{"formula": "underdense amorphous InGaZnO4 of density 4.75 g/cm³", "case": "O atom (bonded to 1 In, 1 Ga and 1 Zn at 1.83 to 2.09 Å), quenched sample no. 2, free of defects", "xc": "DFT-r2SCAN", "remark": "such values missed their lab check; a learned potential made the glass", "quadrupole coupling C_Q of ¹⁷O [MHz]": 4.90, "field-gradient asymmetry η": 0.42}
{"formula": "two-atom system of uncharged Mn and Au in free space", "case": "lowest-energy electronic solution found, classical scattering integral over the repulsive part of the pair potential, Au impact on Mn at rest, energy as E_lab", "xc": "scalar-relativistic r2SCAN", "remark": "not checked against measurements", "nuclear stopping cross section (at 459 eV) [eV Å²]": 687, "nuclear stopping cross section (at 1376 eV) [eV Å²]": 1310, "nuclear stopping cross section (at 4585 eV) [eV Å²]": 2490, "nuclear stopping cross section (at 13756 eV) [eV Å²]": 4130}